crystal, system, theory, remark, result
amorphous SiO2 with 4.1 OH per nm², "etch step (*O)3Si(OH) + HF(g) + HF(g) → (*O)2SiF(OH) + *OH + HF(g) (HF breaking the Si-O back bond, with a second HF as the proton's relay), at a site where one Si atom starts bonded to O at 1.60, O at 1.63, O at 1.64, O at 1.64 Å, 1.45 nm² cell", r2SCAN+rVV10, "this method missed its lab check on barriers; one patch of a glass that a learned potential made; one site of one small amorphous model; the surface is metastable, as it has a lower form", activation barrier (from the adsorbed state) 1.01 eV; transition-state energy (relative to the separated reactants) -0.06 eV; reverse barrier (from the adsorbed products) 1.28 eV
(110) face of silicon in which every outermost atom carries one hydrogen atom, "reaction Si-H* + PCl3 → Si-Cl* + PHCl2, cell footprint 1.25 nm²", r2SCAN+rVV10, this method missed its lab check on barriers, activation barrier (from the adsorbed state) 1.91 eV; transition-state energy (relative to the separated reactants) 1.61 eV